Computed values

## monoclinic Rb2KBiBr6 [No. 14]
r2SCAN+rVV10 shifted to the HSE06 gap results
direct-transition absorption onset at α = 1 × 10⁴ cm⁻¹: 4.48 eV
theoretical energy difference ΔE (absorption onset minus band gap): 0.07 eV
direct-transition absorption onset at α = 10 × 10⁴ cm⁻¹: 4.57 eV
α at 589 nm (direct transitions only): 0.00 per μm
photovoltaic efficiency limit of a 0.5 μm film from direct optical transitions: 0.0 %

## SrTa2O6 [C2/m]
r2SCAN shifted to the HSE06 gap results
direct-transition absorption onset at α = 1 × 10⁴ cm⁻¹: 6.20 eV
theoretical energy difference ΔE (absorption onset minus band gap): 0.39 eV
direct-transition absorption onset at α = 10 × 10⁴ cm⁻¹: 6.60 eV
α at 589 nm (direct transitions only): 0.00 per μm
photovoltaic efficiency limit of a 0.5 μm film from direct optical transitions: 0.0 %

## hexagonal RbKSc2S4 [No. 187]
r2SCAN shifted to the HSE06 gap results
direct-transition absorption onset at α = 1 × 10⁴ cm⁻¹: 3.71 eV
theoretical energy difference ΔE (absorption onset minus band gap): 0.87 eV
direct-transition absorption onset at α = 10 × 10⁴ cm⁻¹: 3.74 eV
α at 589 nm (direct transitions only): 0.00 per μm
photovoltaic efficiency limit of a 0.5 μm film from direct optical transitions: 0.4 %

## rhombohedral LaGa3(BO3)4 [No. 155]
r2SCAN shifted to the HSE06 gap results
direct-transition absorption onset at α = 1 × 10⁴ cm⁻¹: 6.96 eV
theoretical energy difference ΔE (absorption onset minus band gap): 0.36 eV
direct-transition absorption onset at α = 10 × 10⁴ cm⁻¹: 7.47 eV
α at 589 nm (direct transitions only): 0.00 per μm
photovoltaic efficiency limit of a 0.5 μm film from direct optical transitions: 0.0 %